DFT results

Q: What does r2SCAN give for Co2Si2Y [I4/mmm, No. 139] (remark: not checked against measurements)?
A: The product ρλ of resistivity and mean free path (constant mean free path, along a) is 18.4 ×10⁻¹⁶ Ω m², the product ρλ of resistivity and mean free path (constant mean free path, along c) is 10.9 ×10⁻¹⁶ Ω m² and the product ρλ of resistivity and mean free path (constant mean free path, averaged over directions) is 14.9 ×10⁻¹⁶ Ω m².

Task: estimate the HSE06 on r²SCAN geometries result for an In atom (bonded to 5 O; 3.29 Å from the defect) at interstitial H (charge -1; as a hydroxyl; nearest metals Zn at 2.3 Å, Zn at 2.3 Å, Ga at 2.5 Å, Ga at 2.8 Å and In at 3.0 Å) in amorphous In-Ga-Zn oxide (In:Ga:Zn = 1:1:2) (remark: such values missed their lab check, which had only other elements; a learned potential made the glass; metals trap two of the electrons, and in HSE06 such forms are almost never as stable as charge +1).
Answer: quadrupole coupling C_Q of ¹¹⁵In -167 MHz

Q: What does ωB97M-V/SMD//B3LYP-D4 give for HF-mediated Si–O bond cleavage of SiH3-OH in water (3 further explicit waters, etchant at 1 mol/L, associative path) (remark: this method missed its lab check)?
A: The Gibbs energy barrier at 25 °C (largest rise from the reactants or any minimum reached first) is 54.6 kJ/mol, the log10 of the Eyring rate per bond in s⁻¹ (25 °C, 1 mol/L of etchant) is 3.2 and the log10 of the second-order Eyring rate constant per bond in L mol⁻¹ s⁻¹ (25 °C, dilute limit) is 3.2.

Task: estimate the HSE06 (relaxed in HSE06) result for interstitial O in amorphous In-Ga-Zn oxide (In:Ga:Zn = 1:2:1) (at a site where it rests at charge 0 as a peroxide ion, with O bonded to Ga at 1.87 Å, Zn at 2.22 Å, and O bonded to Zn at 1.96 Å, In at 2.15 Å) (remark: a learned potential made the glass; not checked against measurements, and a related check on crystals missed; the RPA puts such levels lower in energy; one site in one model).
Answer: transition level below conduction band (0/-2) 1.04 eV

Task: estimate the RPBE//rev-vdW-DF2 result for Ru(10-15) with adsorbed CH3C(CH2)OH (remark: the same calculation in rev-vdW-DF2 missed its lab check).
Answer: adsorption energy (negative if bound) -0.87 eV and formation energy (against CH4(g), H2O(g) and H2(g)) 2.85 eV

Task: estimate the binary-encounter-Bethe (BEB) theory on Hartree-Fock orbitals with an ωB97M-V threshold result for gaseous GaHBr2 (name: dibromohydridogallium) (remark: not checked against measurements).
Answer: total electron-impact ionization cross section at 100 eV 10.3 Å², total electron-impact ionization cross section at 200 eV 7.92 Å², total electron-impact ionization cross section at 500 eV 4.65 Å² and total electron-impact ionization cross section at 1000 eV 2.86 Å²

Task: estimate the DD-PBE0 result for N_O in amorphous Ga-Zn oxide (Ga:Zn = 1:1) (at an O site originally bonded to Ga at 1.79 Å, Zn at 1.90 Å, Zn at 1.95 Å) (remark: a learned potential made the glass; not checked against measurements, and a related check on crystals missed; one site in one model).
Answer: reaction energy of filling the O vacancy (negative if favourable) (from ½N2, charge 0 when empty and -1 when filled, Fermi level at the conduction band minimum) -0.56 eV and reaction energy of filling the O vacancy (negative if favourable) (from ½N2, charge +2 when empty and -1 when filled, Fermi level at the conduction band minimum) -3.40 eV

Task: estimate the HSE06 result for Ga(Zr) in baddeleyite (O2Zr) (in its lowest form at each charge) (remark: not checked against measurements).
Answer: relaxation volume (charge -1, Fermi level at the valence band top) -2.2 Å³, relaxation volume (charge -1, Fermi level at the conduction band bottom) -1.7 Å³, slope of the formation energy with tensile biaxial strain in the (001) plane (charge -1, Fermi level at the valence band top) 79 meV/% and slope of the formation energy with tensile strain under uniaxial stress along [100] (charge -1, Fermi level at the valence band top) -15 meV/%

Q: What does r²SCAN-D4//PBE0-D3(BJ) give for the gas-phase reaction Ir(C5Me5)(CO)2 + H2 → IrH(CO)2 + C5Me5H (remark: not checked against measurements; the saddle lies below the separated products; oxidative addition wasn't searched)?
A: The activation enthalpy at 298 K (one step, from separated reactants) is 137.7 kJ/mol.

Task: estimate the HSE06-D3(BJ)//r²SCAN+rVV10 with a ωB97M-V cluster correction result for the etch step (*Ge)(*Si)GeCl2 + HCl(g) → (*Si)GeCl3 + *GeH (HCl breaking the Ge-Ge back bond; once the site has reacted with 1 Cl2) on Si0.5Ge0.5(100)-(2×1), with one Cl on each dimer atom (at the Ge that starts bonded to Cl at 2.18, Cl at 2.27, Si at 2.44 and Ge at 2.52 Å, whose 2.52 Å bond breaks, 1.22 nm² cell) (remark: r2SCAN+rVV10 missed its lab check on barriers; includes the strain of a crowded layer; one random arrangement of the alloy).
Answer: activation barrier (from the adsorbed state) 1.73 eV, transition-state energy (relative to the separated reactants) 1.57 eV, reverse barrier 1.98 eV and overall barrier (largest rise from any state to a later one) 1.73 eV

Q: What does PBEsol ΔSCF on r²SCAN+rVV10 geometries give for an O atom (in O3Ru; bonded to Ru, and to Si of the surface) of reacted RuO4 (split into O3Ru (on Ni and Si) and O (on Si)) on clean NiSi(010) surface (indexed in Pnma with b as the shortest axis) (coverage 0.89 per nm²) (remark: its lab check passed, but had no case like this; the thin slab distorts; the surface is metastable, as it has a lower form; other products may be lower)?
A: The core-level O 1s binding energy (from the Fermi level, calibrated to one measured line) is 529.36 eV.

Task: estimate the PBEsol result for vacancy-compensated Ga-doped Hf0.5Zr0.5O2 (monoclinic, P21/c) with 12.5% Ga on cation sites and 3.12% vacancies on O sites (stress-free, one quasi-random Hf14Zr14Ga4O62 cell).
Answer: mean static permittivity (at fixed strain) 18.8, lowest principal static permittivity (at fixed strain) 16.4, middle principal static permittivity (at fixed strain) 19.0 and highest principal static permittivity (at fixed strain) 20.8